[GGA-PBEsol] diffusion of the pair of substitutional As and a vacancy on Si sites along the Σ7 (321)[-111] symmetric tilt grain boundary in diamond-cubic Si, q = 0 e (remark: not checked against measurements): segregation energy relative to the same defect in bulk Si (negative = favorable) = -2.12 eV